Simulation summary

## clean (110) facet of W, MoCl5 adsorbed on a full inhibitor layer of thiophene (bound by thiophene → C4H4S*; 2.7 per nm²), less one molecule per cell,, 1.48 nm² supercell
r2SCAN+rVV10 results
shortest distance from the molecule's Cl to the surface's W: 2.47 Å
height of the precursor's Mo above the undisturbed layer's top heavy atom: 0.5 Å
net Bader charge of the adsorbed molecule: -1.59 e